C<sub>6</sub>Al<sub>2</sub>Cl<sub>10</sub>N<sub>2</sub>S<sub>4</sub> [No. 2], +2% uniaxial strain along [001] by HSE06+D3 -> theoretical energy gap 1.53 eV
TaMo<sub>2</sub>Se<sub>6</sub> [No. 8], -1.6% biaxial strain in the (001) plane by r²SCAN+D3(BJ) -> unit-cell parameter a 17.20 Å, lattice parameter b 3.311 Å, lattice constant c 6.705 Å, ρ 7.684 g/cm^3, mean nearest-neighbour (NN) spacing 2.527 Å, minimum first-shell coordination distance d<sub>min</sub> of Se 2.506 Å
CaAl<sub>2</sub>SiO<sub>6</sub> [No. 9] by PBEsol -> electron effective mass m* 0.42 m₀
In<sub>3</sub>GaAl<sub>3</sub>P<sub>7</sub> [No. 160], +1% biaxial strain in the (0001) plane by PBEsol -> reciprocal of the direction-averaged inverse hole effective mass 0.269 m₀, energy difference ΔE with respect to the unstrained lattice 2.170 meV/atom, average in-plane normal stress (+ tensile, − compressive) 1.569 GPa